Computed values

Formula  Space group  Case  Theory  Remark  Result
HfZrO4  Pc  Al on Zr's site next to Y on Zr's site, polar orthorhombic phase, Hf and Zr in alternate (001) planes, charge 0  r²SCAN  such values missed their lab check, which had only other elements  initial-state Hf 4f binding-energy shift from the perfect crystal (one atom 4.6 Å from the defect's centre) -0.02 eV; initial-state Hf 4f binding-energy shift from the perfect crystal (one atom 5.3 Å from the defect's centre) -0.24 eV; initial-state Zr 3d binding-energy shift from the perfect crystal (one atom 5.4 Å from the defect's centre) -0.22 eV
a shorted capacitor of wurtzite Al0.67Sc0.33N (0001) between Mo(110) electrodes  -  8 cation planes thick, ordered alloy with zigzag chains of the rarer cation, bcc Mo strained to fit the film, abrupt single-domain model, with Al in place of all the outermost cations at its top interface, at the bottom electrode  PBEsol on r2SCAN+rVV10 geometries  the same calculation in r2SCAN+rVV10 missed its lab check; includes any change in the interface's bonding  change in the electron barrier on polarization switching (pointing away from the electrode minus toward it) -0.49 eV
HfN (hafnium nitride)  #225  interstitial P diffusion, lowest-energy state has P occupying a N site with that N displaced, partial pressures of PH3 and H2 both 1 bar, assuming dilute solution and no compound  PBEsol + harmonic transition-state theory on rescaled r2SCAN geometries and vibrations  not checked against measurements; the small cell strains the interstitial, raising its energy; the small cell strains the saddle, raising its energy  log10 of the permeability in atoms/(m s) (100 °C) -101.1; log10 of the permeability in atoms/(m s) (400 °C) -45.6; log10 of the permeability in atoms/(m s) (800 °C) -19.8
step from cyclo[CCCH2CHCCHCH2CH]* and O* (initial state) to cyclo[CCCHCH2CHCCHCH]* and OH* (final state) on the Pt(111) facet  -  -  rev-vdW-DF2  not checked against measurements  reaction energy (each species adsorbed separately) 0.14 eV
MoH2Cp2 adsorbed on Si-terminated tetragonal MoSi2(112) precovered with 4.8 I per nm²  -  simulation cell of 1.65 nm² in the surface plane  r2SCAN+rVV10//rev-vdW-DF2  the same calculation in rev-vdW-DF2 missed its lab check on clean surfaces; the surface itself rearranges; the layer rearranges into a higher form than its reference, and a lower one may exist  adsorption energy (negative if bound) -1.10 eV
hydroxylated anatase TiO2(001) with 4.7 terminal OH/nm²  -  reaction O-H* + TiBr4 → O-TiBr3* + HBr (first ligand exchange), 1.28 nm² slab cell  rev-vdW-DF2//r2SCAN+rVV10  r2SCAN+rVV10 missed its lab check on barriers; a lower path may exist; other bonds change too  activation barrier (from the adsorbed state) 0.81 eV; overall barrier (largest rise from any state to a later one, desorption included) 0.81 eV
rhombohedral YOF  R-3m  Ca on Y's site  HSE06  this charge state isn't settled  distance from the Ca atom to its nearest neighbour, F (charge +3) 2.16 Å; displacement of the Ca atom from the lattice site (charge +3) 0.60 Å
amorphous oxide of In and Zn in the atomic ratio 1:5  -  O atom (bonded to 5 Zn; to 4 Zn without the defect; 3.93 Å from the defect) at interstitial H (charge +1; as a hydroxyl; nearest metals Zn at 2.2 Å, Zn at 2.3 Å, Zn at 2.4 Å, Zn at 2.5 Å and Zn at 2.6 Å)  HSE06 on r2SCAN geometries  such values missed their lab check; a learned potential made the glass  quadrupole coupling C_Q of ¹⁷O 3.37 MHz
cleavage of the Ge–O bond by H3PO4 in water for the Ge(OH)3-OGe(OH)3 cluster model of GeO2  -  no additional explicit waters, 1 M etchant, associative pathway  ωB97M-V/C-PCM//B3LYP-D4  this method missed its lab check; the change with temperature is unreliable  log10 of the Eyring rate per bond in s⁻¹ (80 °C, 1 mol/L of etchant) 8.1; log10 of the Eyring rate per bond in s⁻¹ (160 °C, 1 mol/L of etchant) 7.2
non-crystalline In–Ga–Zn oxide with [In]:[Ga]:[Zn] = 1:4:1  -  O atom (bonded to 2 Ga and 1 Zn; 3.80 Å from the defect) at interstitial H (charge +1; as a hydroxyl; nearest metals Zn at 2.5 Å, Ga at 2.6 Å, In at 2.6 Å, Ga at 2.8 Å and Ga at 2.8 Å)  r²SCAN  such values missed their lab check; a learned potential made the glass; includes a lasting rearrangement of the glass  quadrupole coupling C_Q of ¹⁷O 5.30 MHz; field-gradient asymmetry η 0.51
GaAlAs2 (P-4m2) with Cd on 6.25% of the Ga sites (6.8×10²⁰ cm⁻³)  -  ordered alloy, periodic array of neutral dopants, at the undoped r2SCAN lattice, no spin-orbit coupling  LAK on r2SCAN geometries  not checked against measurements  band velocity relative to the undoped band's (corrected for the array's band folding, at the Fermi surface) 0.93; spectral weight kept by the unfolded band (at the Fermi surface) 83 %; share of the band on Cd (at the Fermi surface) 4.8 %; share of the band on the replaced atom before doping (at the Fermi surface) 0.9 %
palladium at a Σ = 19 (331)[1-10] symmetrical tilt boundary in an fcc copper bicrystal  -  solute on the Cu site 0.9 Å away from the interface plane, boundary area of 1.11 nm² per solute atom  r²SCAN  this method missed its lab check  segregation energy from a substitutional site in bulk Cu (negative if bound) 0.04 eV
amorphous Ga2O3 network  -  one triplet O2 molecule, bottleneck of one cell, d(center–nearest atom) = 1.44 Å in the unperturbed host, guest–host d_min = 2.16 Å for O···Ga  r2SCAN on r2SCAN+rVV10 geometries  not checked against measurements; a learned potential made the glass; bonds of the glass change; the search can miss sites where the gas takes an electron or reacts; the gas only turns or shifts at the saddle; the gas is partly an ion, which semilocal DFT favours; some of the gas's spin passes to the glass; the barrier is only a lower bound for its path; a lower path may be missing  barrier to permeation (highest point of the easiest path through the glass, relative to the free gas) 3.84 eV; barrier to diffusion (highest point of the easiest path through the glass, relative to the lowest site) 3.56 eV
amorphous Ga-Zn oxide (Ga:Zn = 1:5)  -  O atom (bonded to 4 Zn; 3.08 Å from the defect) at an O vacancy (charge 0; the missing O was bonded to 1 Ga and 3 Zn; nearest metals Zn at 1.5 Å, Zn at 1.6 Å, Zn at 1.6 Å, Ga at 2.6 Å and Zn at 3.2 Å)  r²SCAN  such values missed their lab check; a learned potential made the glass  quadrupole coupling C_Q of ¹⁷O -1.85 MHz; field-gradient asymmetry η 0.76
3-atom cobalt nucleus on the clean α-MoO3(010) surface  -  lowest-energy structure found, unreacted with the surface  GGA-PBEsol  the same calculation in r2SCAN+rVV10 missed its lab check; an atom lies within the surface; includes the cost of raising sunken adatoms to the surface  binding energy per atom against isolated adatoms (positive if bound) -0.50 eV
GaN (gallium nitride)  -  Cd dopant on a Ga site paired with a missing Ga atom (Cd_Ga–v_Ga), total magnetic moment 2 μB for q = 0 and 3 μB for q = -1, metastable configuration at q = 0  HISS  the same atoms are lower as another defect; may be a broken-symmetry spin state; the spin is unsure; the carrier's state changes on the way, so the curve is extrapolated; the carrier changes its orbital on the way; from an extrapolated curve; such barriers missed their lab check, and real ones can be far lower  classical capture barrier from the configuration-coordinate curves (electron capture at charge 0) 1.29 eV
amorphous SiCN:H with a hydrogen content of 21 at.% (simulation cell Si46N32C26H28)  -  reaction Si-H + H2 → Si-H + H2 of one molecule with one Si-H bond, at the bond with the most stable TS found  r2SCAN on r2SCAN+rVV10 geometries  barely checked against measurements; the glass is a bond-switching model; this glass's gap and easiest reactions may be those of defects; probably about 0.2 eV too low, to judge by coupled cluster on molecules  activation barrier (from the molecule's lowest state beside the bond) 2.32 eV
Sn_4 on TiN(111):O, with O in all sites of the next N layer  -  lowest-energy structure found, unreacted with the surface  GGA-PBEsol  the same calculation in r2SCAN+rVV10 missed its lab check; an idealized termination  binding energy per atom against isolated adatoms (positive if bound) -0.15 eV; energy to detach one atom as an isolated adatom 0.46 eV; energy to split into adsorbed clusters of 2 and 2 atoms 0.86 eV
dimerized Si(100) (2×1) with a single Cl chemisorbed on every dimer atom  -  one impact of a neutral 50 eV Xe atom, normal incidence, aimed 0.1 Å from the highest Si atom, on a line passing 0.75 Å from an Cl 1.9 Å above the top and 0.10 Å from an Si at the top, slab at 0 K, depths below the host's highest atom, negative above it  r2SCAN molecular dynamics  one trajectory, not a mean  kinetic energy of the projectile (at 1.3 fs) 50.02 eV; kinetic energy of the projectile (at 8.9 fs) 49.94 eV; kinetic energy of the projectile (at 16.5 fs) 49.17 eV; kinetic energy of the projectile (at 24.2 fs) 44.92 eV; kinetic energy of the projectile (at 32.7 fs) 32.43 eV; kinetic energy of the projectile (at 43.6 fs) 21.84 eV
(110)-oriented rock-salt MgO/ZnO superlattice  -  3 and 1 cation planes in turn, stress-free, space group Pmmm  DD-PBE0 on r2SCAN+rVV10 geometries  not checked against measurements  computed band gap 6.0 eV
V_Ge near the HfO2/Ge(001) interface  -  on the Ge side, 3.2 Å from interface 1 (HfO2 on the top (001) face of Ge), site with 4 Ge nearest neighbors  TASK  one site in one model; one charge is only metastable; includes a wider rearrangement of the stack; an unsure charge correction; the same calculation in HSE06 missed its lab check  transition level above valence band of Ge (+4/+3) -0.26 eV; transition level above valence band of Ge (+3/+2) -0.05 eV
amorphous In2O3  -  O atom (bonded to 4 In; 2.49 Å from the defect) at an O vacancy holding two H (charge 0; as two H on metals; the missing O was bonded to 4 In; nearest metals In at 2.0 Å, In at 2.2 Å, In at 2.3 Å, In at 2.4 Å and In at 3.3 Å)  r²SCAN  such values missed their lab check; a learned potential made the glass  quadrupole coupling C_Q of ¹⁷O 1.72 MHz; field-gradient asymmetry η 0.68
the transition state of the gas-phase ligand exchange ReF6 + AlI3 → ReF5I + AlFI2  -  doublet path, step 1 of 2  ωB97X-D3(BJ)  -  Al-F distance (bond that the reaction forms) 1.91 Å; Al-F Mayer bond order (bond that the reaction forms) 0.43
interstitial Rh in amorphous Al3O3N  -  defect charge +2, energetically preferred site of each cell, arithmetic mean over cells  r²SCAN  this method missed its lab check; a learned potential made the glass  distance from Rh to its nearest atom 2.04 Å